Calculated properties

Crystal	Space group	System	Functional	Lowest Γ-point phonon frequency excluding acoustic modes (imaginary reported as negative) [cm-1]
HfSi5N8	Pm	-	PET-OMAD-S+D3(BJ) (machine-learned potential)	48.87
B2 CoAl	Pm-3m	+2% uniaxial strain along [111]	EAM (force field)	334.1
Fe3Mn2Ni7	Pmmm	-	MACE-MPA-0 (machine-learned potential)	105.7
Cd3In2SiO8	Cm	-	SevenNet-0 (machine-learned potential)	-316.1
OsIrGe	P4/nmm	-	SevenNet-l3i5 (machine-learned potential)	42.34
NbCoPb	F-43m	biaxially strained by +4.5% in the (110) plane	DFT-PBEsol	148.8
Ir4ZrGa3	Im-3m	-	PET-MAD-S 1.6 (machine-learned potential)	70.54
ordered InAs0.5Sb0.5	P3m1	biaxially strained by +2% in the (0001) plane	SevenNet-l3i5 (machine-learned potential)	40.27
β-V2O5	P21/m	-	PBE+D3(BJ)	87.48
PtNiGeSi	Pmn2_1	-	SevenNet-l3i5 (machine-learned potential)	61.13
wurtzite aluminum nitride	P6_3mc	+2% [0001] uniaxial strain	PET-OMat-S (machine-learned potential)	233.7
PbAs2S2Te2	R-3m	-	DFT (LDA)	38.76